{"compound": "β-Ga2O3 (C2/m) with Mn on 8.33% of the Ga sites (3.2×10²¹ cm⁻³)", "system": "periodic array of neutral dopants, site beside 6 O, at the undoped r2SCAN lattice, site symmetry m, no spin-orbit coupling", "method": "TASK on r2SCAN geometries", "remark": "not checked against measurements; another form is close in energy, and other methods may prefer it", "band centre of the minority-spin Mn d states in the conduction band above the VBM [eV]": 5.56, "minority-spin Mn d resonant band minimum in the conduction band relative to the VBM [eV]": 4.98, "top of the minority-spin Mn d-derived conduction-band states, measured from the valence band maximum [eV]": 6.87, "minority-spin Mn d-level occupancy in the CB [%]": 0.0, "Mn character of the minority-spin Mn d resonance in the conduction band [%]": 83}